With DFT (PBEsol), we obtain for the (010) surface plane of PtPd5 in C2/m (16.5 Å film) a work function Φ of 5.01 eV. Calculations on Pb-site Sb (SbPb) (9-fold site) in Sr5Pb3F in Fmmm (1 in 12) with DFT (PBEsol) yield a density of states N(E) averaged over approximately E_F ± 0.4 eV of 0.531 states/eV per atom. With GW (G0W0 from r²SCAN), we obtain for B-site Si (SiB) in MnB2GeO6 in R-3 (1 in 8) a calculated energy gap between occupied and unoccupied states of 2.097 eV. With DFT (PBEsol), we obtain for Al-site Ga (GaAl) (8-fold site) in HfNi4Al3 in R-3m (1 in 12) a substitutional energy of 0.54 eV. With vdW-DF3-opt1, we obtain for Pd5Au2Zn2 in C2/m a calculated E_gap of 0.00 eV. Calculations on the (101) surface of Hf3Mn2Ir in P4/mmm (12.0 Å film) with GAM (remark: doubtful: it includes the strain energy of another functional's geometry) yield a surface energy σ of 2.05 J/m². With HSE06 hybrid DFT, we obtain for the neutral O vacancy (VO) (site 2 of 3) in Ba3Mn2CoO9 in R3m (30-atom cell) a cell spin magnetic moment of 2 μB and a maximum local spin moment of 2.737 μB. With DFT (PBEsol), we obtain for K-site Cs (CsK) in potassium metatantalate in Pm-3m (1 in 8) (remark: doubtful) a substitutional energy of 1.29 eV. Calculations on Fr3RbCu3Ag in Fmmm with PET-MAD-S 1.6 (machine-learned potential) yield a cell volume per atom of 41.1 Å³ per atom. Calculations on Pd-site Co (CoPd) in Rb2PdCl4F2 in C2/m (1 in 4) with r2SCAN meta-GGA yield a cell spin magnetic moment of 5 μB and a maximum local spin moment of 3.193 μB. Calculations on the (001) surface of AgAs2 in P21/c (3.9 Å film) with mTASK yield a work function Φ of 4.89 eV. Calculations on a neutral Mn antisite on the Ti site (MnTi) in L21 TiMn2Al (32-atom cell) with r²SCAN+rVV10 (remark: doubtful: the run may have ended in a false, metastable or unconverged electronic or spin state) yield a density of states N(E) averaged over approximately E_F ± 0.4 eV of 0.618 states/eV per atom, a degree of spin polarisation around E_F of -4.55 %, a cell spin magnetic moment of 29.42 μB and a maximum local spin moment of 2.604 μB. With HSE06 hybrid DFT, we obtain for Sc3Cu3SiGe2 in P31m a density of states N(E) averaged over approximately E_F ± 0.4 eV of 0.126 states/eV per atom. Calculations on V3Mo2Rh in P4/mmm with DFT (PBEsol) (remark: without LO-TO splitting) yield an ω_max(Γ) of 301 cm⁻¹. With AM05, we obtain for neutral H at an interstitial site (H_i) in Y3In3TiS8 in R-3m (30-atom cell) a calculated energy gap between occupied and unoccupied states of 0.000 eV. With PET-OMAD-S (machine-learned potential), we obtain for Tl4Ga4S6TeSe in Cm a heat of formation of -0.32 eV atom⁻¹. With BEEF-vdW, we obtain for the (110) surface plane of full-Heusler ZrNi2Sn (4.4 Å film) a density of states N(E) averaged over approximately E_F ± 0.2 eV of 1.026 states/eV per atom. With HSEsol, we obtain for a sheet of NbFeS5 in P21/m (2 layers) (remark: doubtful: the cells may be in different spin or electronic states, so their differences needn't come from the stated change) a magnetic moment of 0.23 μB/atom. Calculations on the neutral N vacancy (VN) (next to 2 Ge and 2 Sn) in Sn2Ge3SiN8 in Imm2 (28-atom cell, from the pure elements) with HSE06 hybrid DFT (remark: doubtful: it includes the strain energy of another functional's geometry) yield an energy of formation of 2.01 eV. With HSE06+D3(BJ), we obtain for a sheet of PVS4 in C2/m (1 layer) (remark: doubtful) a VBM depth below vacuum of 6.28 eV. With r2SCAN meta-GGA, we obtain for the (010) surface plane of CaMg2Cu2 in Cmc21 (9.0 Å film) a work function Φ of 3.32 eV. Calculations on the neutral N vacancy (VN) (next to 3 Hf, 1 Nb and 2 Zr) in Hf2ZrNbN4 in I-4m2 (32-atom cell) with r²SCAN+SOC yield a density of states N(E) averaged over approximately E_F ± 0.4 eV of 0.364 states/eV per atom. Calculations on the (100) surface of Cs2CdAsH in P21/m (21.7 Å film) with r2SCAN meta-GGA yield a calculated E_gap of 1.60 eV. Calculations on In-site Mg (MgIn) in PdNiIn4 in Fmmm (1 in 16) with HSE06 hybrid DFT yield a substitutional energy of -0.29 eV. With DFT (PBEsol), we obtain for Ni2Se3 in R-3c a unit cell dimension a of 6.103 angstrom, a cell length c of 15.54 angstrom, a ρ of 7.040 g cm⁻³, an average nearest-neighbour interatomic distance of 2.369 angstrom and a min. internuclear distance of 2.369 angstrom. Calculations on the (100) surface of Pd5Sn in C2/m (4.1 Å film) with r2SCAN meta-GGA yield an average nearest-neighbour interatomic distance of 2.683 angstrom, a height difference between the highest and lowest nuclei in the film of 2.633 angstrom and a min. internuclear distance of 2.633 angstrom. With r2SCAN meta-GGA, we obtain for the (100) surface plane of KAgF5 in C2/m (8.5 Å film) a density of states N(E) averaged over approximately E_F ± 0.2 eV of 0.068 states/eV per atom. Calculations on the (100) surface plane of PdAuAgIn in I-4m2 (10.4 Å film) with optPBE-vdW (remark: doubtful: it includes the strain energy of another functional's geometry) yield a surface energy σ of 0.93 J/m². With DFT (PBEsol), we obtain for Cd-site Sn (SnCd) (6-fold site) in Au3Cd5 in C2/c (1 in 20) (remark: doubtful) a substitutional energy of 0.57 eV. With r2SCAN meta-GGA, we obtain for a neutral Pt antisite on the Te site (PtTe) (site 1 of 2) in HfPt3Se6Te2 in P3m1 (36-atom cell, from the pure elements) (remark: doubtful: it includes the strain energy of another functional's geometry) an energy of formation of 1.35 eV. With r2SCAN meta-GGA, we obtain for a neutral Ga vacancy in Hf2GaC in R-3m (28-atom cell) an average nearest-neighbor outward relaxation at the defect site of 0.014 angstrom and a maximum atomic displacement in the host lattice of 0.041 angstrom. With rVV10, we obtain for Se-site Cl (ClSe) (site 1 of 3) in TaW3S2Se6 in Pmm2 (1 in 12) a substitutional energy of 0.10 eV.